Calculations on one Sc atom on free-standing monolayer 1H-WS2 with one S vacancy in the upper face (where it lands from above) with r2SCAN+rVV10 (remark: this method missed its lab check) yield a height relative to the layer mid-plane (negative below) of 2.13 Å.
Calculations on single Sb atom on free-standing monolayer 1H-MoS₂ with one S of the top layer substituted by O (saddle-point geometry for through-sheet diffusion) with r2SCAN+rVV10 yield a height relative to the layer mid-plane (negative below) of 0.95 Å, a Q_B(Sb) of 0.89 e, a Hirshfeld spin population of Sb, N↑ − N↓ of 0.12 Bohr magnetons, a net spin magnetization of 1 Bohr magnetons, a shortest Sb-S distance of 2.32 Å and a shortest Sb-Mo distance of 2.55 Å.
With r2SCAN+rVV10, we obtain for W adatom on a free-standing InSe monolayer containing a single top-layer Se vacancy (adsorbed from above) (remark: this method missed its lab check) a height relative to the layer mid-plane (negative below) of 2.62 Å.
With r2SCAN+rVV10, we obtain for one Li atom on suspended single-layer 1H-MoS₂ with a pair of neighbouring V_S in the upper face (saddle-point geometry for through-sheet diffusion) a height relative to the layer mid-plane (negative below) of 0.54 Å, a Q_B(Li) of 0.85 e, a Hirshfeld spin population of Li, N↑ − N↓ of 0.02 Bohr magnetons, a net spin magnetization of 1 Bohr magnetons, a shortest Li-S distance of 2.31 Å and a shortest Li-Mo distance of 2.52 Å.